First-principles data

[HSE06 hybrid DFT] MnNb2Ti (Immm): density of states within about 0.2 eV of the Fermi energy = 0.533 states/eV per atom, average band velocity magnitude at EF = 4.912 10⁵ m/s